Calculated properties

formula	space group	functional	computed band gap [eV]
monoclinic CaMg7Zn56O64	Cm	HSE	2.82
chalcopyrite CuBSe2	-	r2SCANh	2.30